When a regular O atom (as a self-trapping site) near the interface of amorphous Al2O3 on amorphous InGa3Zn2O8 (1.9 Å from interface 2 in a-Al2O3, coordinated by 2 Al) is calculated with r2SCAN meta-GGA (remark: one site in one model; shallow levels aren't counted), the stable charge state q for any EF in the a-InGa3Zn2O8 gap is 0.00 e.